Calculated properties

compound; system; method; remark; zero-point correction to the barrier [eV]; rate prefactor (300 °C) [s⁻¹]
inward diffusion of F at the Cu(111) surface; the most weakly bound atom of an adsorbed layer of 5.9 F atoms/nm² (3 per cell), with the others left on the surface, from its most stable site on the surface to that up to 2.15 Å deep; rev-vdW-DF2; "not checked against measurements; a lower route may have been missed; rough, as the saddle is mainly a motion of other atoms; the saddle leads to a state with another adatom moved"; 0; 2.2e+12